DFT results

amorphous InGaZnO4, In atom (neighbours O at 2.11, 2.14, 2.15, 2.15, 2.18 and 2.34 Å; nearest metal Ga at 3.07 Å; 4.5 Å from the defect) at interstitial H (charge 0; as H on metal; nearest metals Zn at 1.7 Å, In at 2.1 Å, In at 2.7 Å, In at 3.1 Å and Ga at 3.3 Å) by DFT-r2SCAN (remark: a learned potential made the glass; the structure isn't a minimum in HSE06; this method's Ga and In couplings were 30 to 70% too small in two measured radicals; the isotropic part lacks core polarization; this form is never the stable one in HSE06) → ¹¹⁵In isotropic hyperfine coupling constant -48.8 MHz, ¹¹⁵In HFCC (smallest-magnitude principal component) -38.8 MHz, principal value of A(¹¹⁵In) with the second-largest magnitude -53.7 MHz, ¹¹⁵In hyperfine interaction along the principal axis of strongest coupling -53.9 MHz